Formula	Space group	Method	Result
CFe2Ga2Sc	P4/mmm	r²SCAN	interband contribution to ε2 at 0.5 eV 48; interband contribution to ε2 at 0.75 eV 42; interband contribution to ε2 at 1 eV 33; interband contribution to ε2 at 1.25 eV 30; interband contribution to ε2 at 1.5 eV 21; interband contribution to ε2 at 2 eV 13
CaGaGe	C2/m	r²SCAN	interband contribution to ε2 at 3 eV 23; interband contribution to ε2 at 5 eV 6.1
CaTiPd2	P4/mmm	r²SCAN	interband contribution to ε2 at 3 eV 7.3; interband contribution to ε2 at 5 eV 7.3
Au5CuSc6	Cmmm	r²SCAN	interband contribution to ε2 at 0.5 eV 84; interband contribution to ε2 at 0.75 eV 32; interband contribution to ε2 at 1 eV 13; interband contribution to ε2 at 1.25 eV 7.5; interband contribution to ε2 at 1.5 eV 6.8; interband contribution to ε2 at 2 eV 5.6
Ga9Ir2Sr	P6/mmm	r²SCAN	interband contribution to ε2 at 0.5 eV 10; interband contribution to ε2 at 0.75 eV 10; interband contribution to ε2 at 1 eV 13; interband contribution to ε2 at 1.25 eV 19; interband contribution to ε2 at 1.5 eV 27; interband contribution to ε2 at 2 eV 38
C4N3OZr8	R-3m	r²SCAN	interband contribution to ε2 at 0.5 eV 56; interband contribution to ε2 at 0.75 eV 19; interband contribution to ε2 at 1 eV 10; interband contribution to ε2 at 1.25 eV 16; interband contribution to ε2 at 1.5 eV 7.8; interband contribution to ε2 at 2 eV 3.8
Ca5GePt2	I4/mcm	r²SCAN	interband contribution to ε2 at 3 eV 7.4; interband contribution to ε2 at 5 eV 5.3
BaIn3Ni2	Cmcm	r²SCAN	interband contribution to ε2 at 3 eV 11; interband contribution to ε2 at 5 eV 7.4